hybrid DFT (HSE06) predicts that Ba on Hf's site in HfSiO4 in I41/amd (remark: this charge state isn't settled) has a minimum Ba–O interatomic distance in charge state +2 of 2.39 Å, a displacement of Ba from the lattice site in charge state +2 of 0.45 Å, a minimum Ba–O interatomic distance in charge state 0 of 2.32 Å, a displacement of Ba from the lattice site in charge state 0 of 0.01 Å, a minimum Ba–O interatomic distance in charge state -1 of 2.33 Å and a displacement of Ba from the lattice site in charge state -1 of 0.02 Å.